Computed values

Q: What does HSE06 give for SnCd4Se2Te3 (#160)?
A: The electronic density of states near the Fermi level (within about 0.2 eV) is 0.123 states/eV per atom.

Q: What does rVV10 give for As4S3O (#1) (biaxially strained by +3% in the (001) plane, cell otherwise fixed)?
A: The E_strained − E_unstrained is 10.34 meV per atom and the mean in-plane stress (negative in compression) is 2.234 GPa.

Q: What does PET-MAD-S 1.6 (machine-learned potential) give for B3N2As (#21)?
A: The GH is 202.3 GPa, the VRH Young's modulus is 477.6 GPa, the Poisson's ratio (Voigt–Reuss–Hill average) is 0.180, the HV (empirical estimate) is 30.54 GPa, the isotropic aggregate VP is 10.74 km/s and the transverse sound velocity vt of the polycrystalline aggregate is 6.704 km/s.

Task: estimate the TASK result for MoCs2OI5 (#107) (remark: not the ground state; doubtful).
Answer: hole effective mass (harmonic mean over directions) 1.053 m_e

Q: What does N12 give for Ga3BP3Sb (P3m1)?
A: The formation energy from the elements is -0.03 eV/atom.

Task: estimate the HSEsol result for MoTi2Si (#40).
Answer: electronic density of states near the Fermi level (within about 0.2 eV) 0.700 states/eV per atom

Task: estimate the HSE06 result for Al2RhNi (#156).
Answer: electronic density of states near the Fermi level (within about 0.2 eV) 0.413 states/eV per atom, mean carrier speed at the Fermi energy 5.468 10⁵ m/s, GH 60.20 GPa, VRH Young's modulus 158.3 GPa, second-order elastic constant C11 220.6 GPa and second-order elastic constant C12 91.82 GPa

Task: estimate the r²SCAN+SOC result for Hf2ScN (#65) (with the lattice vectors of ScTi2N).
Answer: electronic density of states near the Fermi level (within about 0.2 eV) 0.665 states/eV per atom and mean carrier speed at the Fermi energy 3.931 10⁵ m/s

Task: estimate the GGA-PBEsol result for ordered Ti2Se0.5S0.5 (#187) (remark: without LO-TO splitting).
Answer: highest optical phonon frequency at Γ 365 cm^-1

Q: What does r²SCAN give for ZnHg2SeTe2 (#44) (-2.4% [100] uniaxial strain)?
A: The E_strained − E_unstrained is 2.717 meV per atom and the uniaxial stress (+ tensile, − compressive) is -1.177 GPa.

Q: What does TASK give for ordered BiTe0.5S1.5 (#1)?
A: The hole effective mass (harmonic mean over directions) is 0.365 m_e.

Q: What does GGA-PBEsol give for TiNb2TaC4 (#156) (remark: without LO-TO splitting)?
A: The highest optical phonon frequency at Γ is 696 cm^-1.